α-Eu2GeS4: calculated and measured properties

Density: calculated: r²SCAN+rVV10 5 g/cm³; r2SCAN meta-GGA 4.87 g/cm³; DFT (PBE) 4.8 g/cm³ | expt.: 4.889 g/cm³ (α, monoclinic, 298 K, calculated from X-ray cell)